Simulation summary

compound & system & method & remark & energy of the transition state less that on the clean surface, both relative to the gas [eV] \\
\hline
C54-TiSi$_{2}$(111) surface step Si$_{3}$H$_{8}$(a) → SiH$_{3}$SiHSiH$_{3}$(a) + H(a) (Si-terminated, 4.4 CH$_{3}$CH(CH$_{3}$)O/nm² preadsorbed) & slab cell with a surface area of 1.36 nm² & rev-vdW-DF2 & this method missed its lab check on clean surfaces' barriers; the layer has a lower arrangement that the search missed; the surface itself rearranges; counts from the reactant's rearranged layer; the top may be too high, as its layer is in a higher form than the reactant's; the search may have missed a lower arrangement of the layer; it binds differently on the clean surface; the clean surface's value is doubtful & 2.41 \\